According to DFT-PBEsol, B-O₅Ta₂ [C2/c] (+0.5% biaxial strain in the (001) plane) has an energy relative to the unstrained cell of 0.333 meV/atom and a mean in-plane stress, positive in tension of 1.371 GPa. According to DFT (LDA), θ-Al2Cu [I4/mcm] (-1.5% uniaxial strain along [100]) has a density of states within about 0.2 eV of the Fermi level of 0.335 states/eV per atom, an energy relative to the unstrained cell of 1.582 meV/atom and a uniaxial stress, positive in tension of -2.450 GPa. At the DFT-HSE06 level, CdO₂Sr₂Te₂Zn [P3m1] shows a bulk modulus of 47 GPa. At the r²SCAN+D3(BJ) level, N₂SiSn [P6̄m2] shows a density of states within about 0.2 eV of the Fermi level of 0.479 states/eV per atom and a mean Fermi velocity of 4.202 10⁵ m/s. At the DFT-PBEsol level, NbTi₅ [P6/mmm] shows a computed band gap of 0.0 eV. At the optB88-vdW level, AlAu [P2₁/m] shows a density of states within about 0.2 eV of the Fermi level of 0.231 states/eV per atom. According to BLYP+D3, kesterite Cu₂Se₄SnZn [I4̄] (+1.5% shear strain between [100] and [001]) has an energy relative to the unstrained cell of 0.572 meV/atom and a shear stress of 0.510 GPa. At the DFT (LDA) level, HfSnTe₆Zr [P3m1] shows a density of states within about 0.2 eV of the Fermi level of 0.315 states/eV per atom.